| Compound | Symmetry | Case | Theory | Result |
|---|---|---|---|---|
| half-Heusler IrMnSb | F-43m | +2.4% uniaxial strain along [001] | TPSS | density of states within about 0.2 eV of the Fermi level 0.498 states/eV per atom; mean Fermi velocity 4.172 10⁵ m/s; spin polarisation near the Fermi level 42.13 %; largest spin moment on one atom 3.284 μB |
| Li5NCl2 | R-3m | at 12 GPa | PET-MAD-S 1.6+D3(BJ) (machine-learned potential) | lowest optical phonon at the zone centre (negative if imaginary) 155.4 cm⁻¹ |
| FeCoNi | Pmm2 | - | EAM (force field) | volume 11.2 Å³ per atom |
| Ga4Se3S | P3m1 | - | PBEsol+D3(BJ) | mean electron mass 0.14 electron masses |